Within MACE-MPA-0 (machine-learned potential), hafnium niobium silicide (Hf$_3$Nb$_3$Si$_2$) (R32) is found to have a bulk modulus B of 177 GPa. Within HSEsol, Ge$_2$Se$_3$Sn$_4$Te$_3$ (P3m1) (+2.25% shear, axes [0001] and [11-20]) (remark: doubtful: the gap is so narrow that the bands may be crossed or inverted) is found to have a calculated bandgap energy of 0.11 eV. As measured, Mn0.50Zn0.50 (alloy, β1, CsCl type, Pm-3m) has an ordered moment of 3.4 μB (for Mn, canted, total Mn moment, neutron diffraction). MnZn (Pm-3m) was studied in DFT (LDA) (remark: not the ground state), where its DOS near E$_F$ (about ±0.2 eV) equals 0.585 states/eV per atom, its average Fermi velocity equals 2.497 10⁵ m/s, its spin polarisation near the Fermi level equals -51.95 % and its largest on-site spin moment equals 2.758 μB. Within GW (G₀W₀@PBEsol), AsClTi (P3m1) (+1% biaxial (0001) strain at constant perpendicular cell length) is found to have a calculated minimum direct band gap of 1.344 eV. Within DFT-PBE, BiKO$_6$ScTa (P4mm) is found to have a hole effective mass (harmonic mean over directions) of 1.282 m0. BiMn$_2$O$_6$Sb (R3) (spins antiparallel between neighbouring (0001) planes) was studied in DFT-PBE, where its largest on-site spin moment equals 4.168 μB and its E − E$_{FM}$ (FM-initialized reference) equals 102.4 meV per Mn atom. C$_2$SiZr (P3m1) was studied in SCAN (remark: doubtful), where its effective mass of electrons equals 0.26 m0. Within DFT-PBEsol, HfZr3N4 (P-6m2) (-2.25% biaxial strain in the (0001) plane) (remark: doubtful: the k-mesh, or the interpolation on it, may be too coarse) is found to have a DOS near E$_F$ (about ±0.2 eV) of 0.293 states/eV per atom.